Computed values

Calculations on a (001) slab of GaAl2PAs2 (space group No. 71) (22.7 Å thin film) with r2SCAN yield a vacuum work function of 4.75 eV. With HSE06, we obtain for a (110) slab of NbIrCuAl (space group No. 216) (6.5 Å thin film) (remark: doubtful) a vacuum work function of 4.53 eV.